Computed values

TlPbSbBr6 (P-31c, no. 163) by r2SCAN+rVV10 => d_NN(Sb–Br) 2.82 Å, d_NN(Pb–Br) 3.02 Å, d_NN(Tl–Br) 3.25 Å
Bi4As3Te (Pm) by r2SCAN+rVV10 => density of states at the Fermi level with spin-orbit coupling 0.35 per eV per atom
Sr3InGa3 (C2/m, no. 12) by r²SCAN => shortest Ga–Ga distance 2.58 Å, d_NN(In–Ga) 2.86 Å, d_NN(Sr–Ga) 3.31 Å
CaAuGaAl (Amm2) by r²SCAN => calcium 3d density of states at the Fermi energy per eV per calcium atom 0.29, gold 5d density of states at the Fermi energy per eV per gold atom 0.052, gallium 4s density of states at the Fermi energy per eV per gallium atom 0.028, gallium 4p density of states at the Fermi energy per eV per gallium atom 0.28, aluminum 3p density of states at the Fermi energy per eV per aluminum atom 0.26
Ca6Mg3Al (P2_1/m, no. 11) by r²SCAN => mean Bader basin volume V_Bader of Ca 19.1 Å³, mean Bader basin volume V_Bader of Mg 49.8 Å³, mean Bader basin volume V_Bader of Al 57.2 Å³
Co6Al19 (C2/m, no. 12) by r²SCAN => bulk resistivity times mean free path along the axis where the product is largest 45.2 ×10⁻¹⁶ Ω m²
LaCuSn (P63/mmc), 119Sn Mössbauer spectrum by r²SCAN => Sn isomer shift relative to CaSnO3 or SnO2 1.71 mm/s, quadrupolar splitting for Sn 0.25 mm/s, EFG V_zz (Sn) -3.04 ×10²¹ V/m², electric field gradient asymmetry η at the tin nucleus 0.00
HfZrPt4Al2 (P-6m2) by r²SCAN => d_NN(Pt–Al) 2.57 Å, d_NN(Hf–Pt) 2.83 Å, d_NN(Zr–Pt) 2.84 Å